Computed values

We ran HISS on Ti2V2C3(010) surface (space group C2/m) (4.5 Å film) (remark: doubtful: it includes the strain energy of another functional's geometry) and found that its surface energy is 3.72 J/m². When Mg2Hg3Zn2SbTe6 (space group P1) (far pair) is calculated with r²SCAN+D4 (remark: doubtful: it includes the strain energy of another functional's geometry), the interaction energy of the pair (negative for attraction) is 0.356 eV. When a (110) surface slab of Fe2CuAl3 (about 8 Å thick, with Mn for the outermost Cu) is calculated with PBEsol, the work function is 4.61 eV. We ran HSE06 on the (010) surface of Cs2BaSn2S4 (space group C2/m) (4.1 Å film) and found that its calculated band gap is 1.97 eV. When the (001) surface of Ni4S (space group P-421c) (7.5 Å film) is calculated with MS1, the work function is 4.35 eV. We ran PBEsol on Rh2In2Sn(10-10) surface (space group P-3m1) (3.8 Å film) and found that its calculated band gap is 0.00 eV. When CsFeI3 (space group C2/m) is calculated with r2SCAN, the net magnetic moment is 0.80 μB per atom. When Y8Si3Te3Se (space group R-3m) is calculated with HSE06, the density of states within about 0.4 eV of the Fermi level is 0.310 states/eV per atom. When Pt substituting for In (site 2 of 2) in γ-InSe (space group R3m) (1 in 14) is calculated with r²SCAN+rVV10, the substitution energy is 2.48 eV. We ran optB88-vdW on an antimony-for-indium substitution in delafossite silver indium oxide (space group R-3m) (1 in 7) (remark: doubtful: it includes the strain energy of another functional's geometry) and found that its substitution energy is 1.31 eV. We ran PBEsol on Se substituting for O (site 1 of 3) in gamma-Ti3O5 (space group C2/c) (1 in 20) and found that its substitution energy is 5.46 eV. We ran r2SCAN on a neutral hafnium vacancy (site 4 of 4) in ordered Hf1.25Zr0.25Ti0.5N (space group P1) (36-atom cell) and found that its mean outward shift of the defect site's first shell of neighbours is 0.011 Å and its largest shift of a host atom is 0.098 Å. We ran LDA on a neutral sodium-on-scandium antisite in Cs2NaScH6 (space group Fm-3m) (40-atom cell) and found that its net spin moment of the cell is 2 μB and its largest spin moment on one atom is 0.106 μB. We ran WC on CrAl8 (space group I4/mmm) and found that its density of states within about 0.4 eV of the Fermi level is 0.530 states/eV per atom, its spin polarisation near the Fermi level is -1.24 % and its largest spin moment on one atom is 2.219 μB. When Mg3Sc4Al(110) surface (space group P4/mmm) (12.3 Å film) is calculated with vdW-DF2 (remark: doubtful: it includes the strain energy of another functional's geometry), the surface energy is 1.02 J/m². We ran optPBE-vdW on I substituting for Se (6-fold site) in CsGaSe2 (space group C2) (1 in 16) and found that its net spin moment of the cell is 1.001 μB and its largest spin moment on one atom is 0.252 μB. We ran MACE-MPA-0 (machine-learned potential) on ordered AlAs0.2Sb0.8 (space group Imm2) and found that its formation energy is -0.21 eV per atom. We ran PBEsol on a tellurium-for-magnesium substitution in karrooite (magnesium dititanate) (space group Cmcm) (1 in 6) (remark: doubtful: the moment doesn't fit the electron count, so bands are partly filled on this k-mesh) and found that its net spin moment of the cell is 1 μB and its largest spin moment on one atom is 0.126 μB. We ran LDA on Sn2Se3 (space group R-3m) and found that its density of states within about 0.4 eV of the Fermi level is 0.444 states/eV per atom. When Sr2AgGa3 (space group Fmmm) is calculated with HSE06, the density of states within about 0.4 eV of the Fermi level is 0.471 states/eV per atom. We ran PBEsol on gadolinium tantalate (space group P2/c) and found that its calculated band gap is 3.48 eV. We ran MACE-MPA-0 (machine-learned potential) on Pt3NiAl4 (space group P4/mmm) (remark: doubtful: it relaxed to a cell whose proportions differ from the given one's by over 8%) and found that its elastic constant C44 is 72.50 GPa and its Poisson's ratio (Hill average) is 0.369. We ran HSE06 on a neutral ruthenium vacancy in Sc4RuCu2Zn (space group R-3m) (32-atom cell) and found that its density of states within about 0.4 eV of the Fermi level is 0.545 states/eV per atom. When Y2Rh2Zn(100) surface (space group C2/c) (9.5 Å film) is calculated with PBEsol, the surface energy is 1.48 J/m². When ordered Mg0.5Cd0.5Zn2Rh4Ge (space group I4/mmm) is calculated with HSE06, the volume is 13.9 Å³ per atom. We ran r2SCAN on B4PAs2Sb (space group Cm) and found that its lattice constant a is 11.32 Å, its lattice constant b is 3.417 Å and its lattice constant c is 5.942 Å. When WPt3Cu2 (space group P4/mmm) is calculated with EAM (force field) (remark: doubtful: it relaxed to a cell whose proportions differ from the given one's by over 8%), the shear modulus (Hill average) is 50.97 GPa, the Young's modulus (Hill average) is 140.5 GPa, the elastic constant C11 is 298.5 GPa, the elastic constant C12 is 111.4 GPa, the elastic constant C13 is 172.4 GPa and the elastic constant C33 is 220.1 GPa. We ran r2SCAN on a neutral tantalum vacancy in strontium metatantalate (space group P4/mmm) (36-atom cell, from the pure elements) and found that its formation energy is 16.01 eV. When ReO3-type calcium hexafluorozirconate(001) surface (12.8 Å film) is calculated with LDA (remark: doubtful: it includes the strain energy of another functional's geometry), the surface energy is 0.38 J/m². We ran r²SCAN+rVV10 on Rb2NiF5 (space group P4/mmm) and found that its calculated widest gap near the Fermi level is 0.549 eV and its calculated gap between filled and empty levels is 0.549 eV. We ran PBEsol on the (010) surface of SnSiGe2 (space group Pmc21) (21.3 Å film, hydrogen-capped) and found that its electron affinity is 3.99 eV. We ran r2SCAN on a neutral tungsten vacancy in HfWZn4 (space group F-43m) (24-atom cell) and found that its mean outward shift of the defect site's first shell of neighbours is 0.028 Å and its largest shift of a host atom is 0.039 Å.